δ-Al3Ni2 [P-3m1], Co substituting for Ni, 1 in 18 | HSE | substitution energy: 0.95 eV
La2Cu2O5 (lanthanum copper oxide) [#55], copper-site zinc, 1 in 8 | MACE-MPA-0 (machine-learned potential) | substitution energy: -1.12 eV
palladium (Pd), substitutional vanadium, 1 in 27 | PET-OMAD-S (machine-learned potential) | substitution energy: -1.78 eV
Ca2Mg9La [C2/m], Cu substituting for Mg (site 3 of 3), 1 in 27 | SOGGA11 (remark: doubtful: it includes the strain energy of another functional's geometry) | substitution energy: 0.16 eV